Simulation summary

formula	symmetry	theory	result	lab value
AlCl3	C2/m	hybrid DFT (HSE06)	calculated band gap 6.58 eV	-
Na5AlO4	C2/c	DFT (PBE)	formation energy per atom -1.77 eV per atom	-
cubic GeTe	-	DFT (PBE)	formation energy per atom -0.07 eV per atom	GeTe (R3m): formation enthalpy = -32.64 kJ/mol, or -0.16912 eV/atom (298 K)
RhTe2I	Pca21	PBE+D3	formation energy per atom -0.38 eV per atom	-
Ce2Ir6Zn11	R-3m	DFT (PBE)	D_calc 11.57 g cm⁻³; energy relative to the most stable decomposition products 6 meV per atom; cohesive energy 3.78 eV per atom; total density of states (TDOS) at E_F 0.74 per eV per atom	-
V5O6	P-1	r2SCAN+U	bulk modulus K 170 GPa	-
perovskite NdCuO3	Pnma	DFT (r2SCAN)	volume 11.3 Å3/atom	-
Fe2O(AsO4)	C2/c	r2SCAN+U	maximal altermagnetic spin-splitting energy 0.42 eV; average altermagnetic spin splitting 0.089 eV	-